Computed values

At the RPBE-D3//r2SCAN+rVV10 level, O2/α-quartz SiO2(0001) (bare, Si–O–Si-terminated) (adsorbed as the whole molecule, 0.70 per square nanometre) (remark: not checked against measurements) shows an E_ads (negative for stable adsorption) of -0.10 eV.